With B3LYP-D4/C-PCM with no outer waters, we obtain for [TiO(CHO2)(OH)(H2O)3](aq) (distorted octahedral, singlet, ligand bound by 1 carboxyl O; ligand, in any protonation state: formate) a highest harmonic frequency of 3847 1/cm.